cubic Ag3NbS4 (No. 215) by DFT-PBE → effective mass of electrons 1.34 mₑ
monoclinic ordered Si0.5Ge2.5N4 (No. 6) by DFT-r2SCAN → a 7.966 Å, b lattice parameter 3.052 Å, unit-cell parameter c 7.981 Å